Formula & Space group & System & Theory & Result \\
\hline
HfZr$_{4}$TiN$_{6}$ & P3m1 & O substitutional on N (O$_\text{N}$) (site 1 of 6), on 1 of 18 sublattice sites & HSE & substitution energy -1.55 eV \\
(100)-oriented Pt$_{7}$Sn$_{3}$ surface & C2/m & film 15.2 angstroms in thickness & GGA-PBEsol & density of states within about 0.2 eV of the Fermi level 0.327 states/eV per atom \\
(110)-oriented Ta$_{2}$NbRu surface & Fm$\bar{3}$m & film 11.3 angstroms in thickness & r²SCAN+SOC & density of states within about 0.2 eV of the Fermi level 0.793 states/eV per atom \\
TaMo & C2/m & - & HISS+SOC & density of states within about 0.2 eV of the Fermi level 0.514 states/eV per atom \\